Task: estimate the r2SCAN + T-matrix and Boltzmann transport result for a Pd atom occupying a C lattice site in zinc-blende silicon carbide (defects of charge +2 at 1 × 10²⁰ cm⁻³, no scattering by free electrons or holes) (remark: this method missed its lab check on dopants that give free carriers; the defect's scattering is probably a little low; may not be converged in the phonon mesh).
Answer: lattice thermal conductivity at 300 K (free paths limited by boundaries to 20 nm) 29.5 W/(m K), lattice thermal conductivity at 300 K (free paths limited by boundaries to 100 nm) 66.2 W/(m K) and lattice thermal conductivity at 300 K (free paths limited by boundaries to 1000 nm) 114 W/(m K)